a-HfO₂ (6.7 OH/nm²), reaction O-[C3H9Si]* + Hf(NMe2)4 → O-Hf(NMe2)3* + [C3H9Si]NMe2 (Hf(NMe2)4 = tetrakis(dimethylamido)hafnium) at a full inhibitor layer of hexamethyldisilazane (bound by SiMe3(NHSiMe3) + H* → SiC3H9* + SiC3H11N; 2.5 per nm²), 1.19 nm² cell
functional: r²SCAN+rVV10
remark: an unconfirmed saddle; one patch of a glass that a learned potential made; other bonds change too
r‡(Si–N) for the reacting atoms: 2.38 Å
r‡(Hf–O) for the reacting atoms: 2.24 Å
r‡(Si–O) for the reacting atoms: 1.79 Å
r‡(Hf–N) for the reacting atoms: 2.10 Å